First-principles data

amorphous InGaZnO<sub>4</sub>, Zn atom (bonded to 4 O; 3.82 Å from the defect) at an O vacancy (charge 0; the missing O was bonded to 1 In and 2 Zn; nearest metals Zn at 1.9 Å, In at 1.9 Å, Zn at 2.3 Å, Ga at 2.8 Å and Ga at 3.0 Å) | DFT-r2SCAN (remark: not checked against measurements; a learned potential made the glass; with the core hole its sign may differ) | initial-state Zn 1s binding-energy shift (relative to its element's mean in the defect-free film): 0.06 eV | initial-state Zn 1s binding-energy shift (relative to the same atom without the defect): 0.01 eV